Computed values

PBE predicts that orthorhombic NbTaCs₂O₆ [#25] (-3.6% biaxial (001) strain at constant perpendicular cell length) has an energy relative to the unstrained cell of 38.16 meV/atom and a mean in-plane stress, positive in tension of -9.328 GPa.
MACE-MPA-0+D3(BJ) (machine-learned potential) gives ordered Hg$_{0.125}$Cd$_{0.875}$S$_{0.75}$Te$_{0.25}$ [P3m1] ((0001) in-plane biaxial strain of +2%, no out-of-plane cell relaxation) an energy relative to the unstrained cell of 7.030 meV/atom and a mean in-plane stress, positive in tension of 1.954 GPa.
PBE predicts that ordered Cd$_{0.5}$Hg$_{0.5}$S$_{0.5}$Se$_{0.5}$ [P3m1] (-1.5% uniaxial deformation along [11-20]) has an energy relative to the unstrained cell of 0.852 meV/atom and a uniaxial stress, positive in tension of -0.612 GPa.
PET-MAD-S 1.6 (machine-learned potential) predicts that Ti$_2$NbN$_3$ [Immm] ((100) in-plane biaxial strain of +1%) has an energy relative to the unstrained cell of 3.128 meV/atom and a mean in-plane stress, positive in tension of 4.800 GPa.
rev-vdW-DF2 predicts that h-BN [P6$_3$/mmc] ((0001) in-plane biaxial strain of +1%) has an energy relative to the unstrained cell of 5.688 meV/atom and a mean in-plane stress, positive in tension of 10.29 GPa.
MACE-MPA-0 (machine-learned potential) gives LaLuAl$_2$O$_6$ [I-42m] (+1% uniaxial deformation along [110]) an energy relative to the unstrained cell of 0.763 meV/atom and a uniaxial stress, positive in tension of 2.278 GPa.
PBE predicts that InTe-II (-3% uniaxial deformation along [001]) (remark: doubtful) has an energy relative to the unstrained cell of 7.425 meV/atom.
PBEsol gives zinc-blende ZnSe ((110) in-plane biaxial strain of -2.25%, no out-of-plane cell relaxation) an energy relative to the unstrained cell of 12.15 meV/atom and a mean in-plane stress, positive in tension of -3.802 GPa.
PBEsol predicts that a free-standing 2D crystal of ordered Mo$_{0.5}$W$_{0.5}$S$_2$ (ε$_{biax}$ = +6% in plane) has an energy relative to the unstrained cell of 100.8 meV/atom and a mean in-plane stress, positive in tension of 8.552 N/m.
SevenNet-0 (machine-learned potential) gives ordered In$_{0.5}$Ga$_{0.25}$Al$_{0.25}$Sb [P3m1] ((11-20) in-plane biaxial strain of -2.4%) an energy relative to the unstrained cell of 6.766 meV/atom and a mean in-plane stress, positive in tension of -1.361 GPa.
PET-MAD-S 1.6 (machine-learned potential) predicts that Li$_2$AgHF$_2$ [P-3m1] ((0001) in-plane biaxial strain of +3%, no out-of-plane cell relaxation) has an energy relative to the unstrained cell of 6.941 meV/atom and a mean in-plane stress, positive in tension of 3.439 GPa.
SevenNet-0 (machine-learned potential) gives Sn$_2$Si$_4$C$_5$Ge [P3m1] ((10-10) in-plane biaxial strain of +3.6%) an energy relative to the unstrained cell of 28.00 meV/atom and a mean in-plane stress, positive in tension of 8.637 GPa.
PET-OMat-S+D3(BJ) (machine-learned potential) predicts that In$_3$P$_2$As [P3m1] ((0001) in-plane biaxial strain of +1.5%, no out-of-plane cell relaxation) has an energy relative to the unstrained cell of 5.212 meV/atom and a mean in-plane stress, positive in tension of 2.038 GPa.
MACE-MPA-0 (machine-learned potential) predicts that AuIn [P4/mmm] (+2% uniaxial deformation along [001]) has an energy relative to the unstrained cell of 0.209 meV/atom and a uniaxial stress, positive in tension of 0.116 GPa.
PET-OMat-S (machine-learned potential) predicts that ZrNb$_2$MoN$_4$ [Cm] ((100) in-plane biaxial strain of +3%, no out-of-plane cell relaxation) has an energy relative to the unstrained cell of 33.21 meV/atom and a mean in-plane stress, positive in tension of 14.59 GPa.
PBE gives ordered Ge$_{1.5}$Si$_{1.5}$N$_4$ [C2] ((010) in-plane biaxial strain of -2.4%) an energy relative to the unstrained cell of 11.82 meV/atom and a mean in-plane stress, positive in tension of -7.203 GPa.